Computed values

Crystal & Space group & Method & Remark & Formation energy [eV/atom] \\
\hline
SSnTe & P2/m, monoclinic & DFT-PBEsol & doubtful: it includes the strain energy of another functional's geometry & -0.22 \\
Co$_4$GaMn$_3$ & P4/mmm, tetragonal & DFT-PBEsol & - & -0.10 \\
calcium bismuth tantalate (CaBi$_2$Ta$_2$O$_9$) & I4/mmm, tetragonal & DFT-r2SCAN & - & -2.59 \\
Pb2InNbO6 & Fm-3m & DFT-PBEsol & - & -1.84 \\
InNi$_4$ & Imma, orthorhombic & DFT-r2SCAN & - & 0.01 \\
Br$_6$Rb$_2$U & Fm$\bar{3}$m, cubic & DFT-PBEsol & - & -1.64 \\
F$_6$FeGaIn & C2, monoclinic & r2SCAN+rVV10 & - & -2.46 \\
ordered Zn$_{0.25}$Cd$_{0.75}$Te & Pm$\bar{3}$m, cubic & PET-OMat-S (machine-learned potential) & - & -0.24 \\
Co$_2$FeNi$_3$ & P4/mmm, tetragonal & DFT-HSE06 & doubtful: it includes the strain energy of another functional's geometry & -0.10 \\
H$_2$La$_2$STe & P$\bar{3}$m1, trigonal & DFT (LDA) & - & -1.57 \\
Fe$_6$Si$_3$Sm$_2$ & Amm2, orthorhombic & DFT-PBE & - & -0.34 \\
ordered Sn$_{0.5}$Si$_{2.5}$N$_4$ & F$\bar{4}$3m, cubic & DFT-r2SCAN & - & -0.83 \\
PRu$_6$Zn$_5$ & Immm, orthorhombic & DFT-HSE06 & doubtful: it includes the strain energy of another functional's geometry & -0.09 \\
VW3S2Se6 & P-6m2 & HSE06+D3(BJ) & doubtful: it includes the strain energy of another functional's geometry & -0.75 \\
CaSSeZn & P6$_3$mc, hexagonal & DFT-PBEsol & - & -1.22 \\
EuMg5Ga2 & Immm & DFT-PBEsol & - & -0.23 \\
BaRh$_2$Sn & P6$_3$/mmc, hexagonal & r2SCAN+D3(BJ)+SOC & - & -0.47 \\
As$_3$Cd$_2$Hg$_2$K & R$\bar{3}$m, rhombohedral & DFT-PBEsol & - & -0.13 \\
FK$_3$O$_4$W & P$\bar{4}$3m, cubic & DFT-r2SCAN & - & -2.46 \\
Al$_6$NiPtRh$_4$ & P4/mmm, tetragonal & DFT-r2SCAN & doubtful: it includes the strain energy of another functional's geometry & -1.05 \\
MoRuCo4 & F-43m & DFT-r2SCAN & doubtful & 0.04 \\
Br$_5$RbZn$_2$ & C2, monoclinic & DFT-HSE06 & - & -1.33 \\
HfMo$_2$Sn & P2$_1$/m, monoclinic & DFT-PBEsol & - & -0.07 \\
CuO$_6$Si$_2$Sn & R$\bar{3}$, rhombohedral & MACE-MPA-0 (machine-learned potential) & doubtful: it includes the strain energy of another functional's geometry & -2.00 \\
Ca$_3$O$_6$Sc$_2$ & I4/mmm, tetragonal & DFT (LDA) & doubtful: it includes the strain energy of another functional's geometry & -3.44 \\
CuGa$_4$La$_2$Pd$_3$ & P$\bar{4}$m2, tetragonal & DFT-r2SCAN & - & -0.78 \\
Mg$_3$MoN$_4$ & C2/m, monoclinic & MACE-MPA-0 (machine-learned potential) & - & -0.81 \\
TiFeSb & P63mc & SevenNet-0 (machine-learned potential) & doubtful: it relaxed to a cell whose proportions differ from the given one's by over 8% & -0.40 \\
InLiPd$_2$ & Fm$\bar{3}$m, cubic & WC & - & -0.59 \\
B$_3$GaN$_2$P$_2$ & Pm, monoclinic & DFT-PBEsol & - & -0.26 \\
Al$_3$Ru$_4$Ti & Cmcm, orthorhombic & DFT-PBEsol & doubtful: it relaxed to a cell whose proportions differ from the given one's by over 8% & -0.68 \\
ordered CBr$_{0.5}$I$_{0.5}$ & C2/c, monoclinic & mBEEF & doubtful: it includes the strain energy of another functional's geometry & 0.20 \\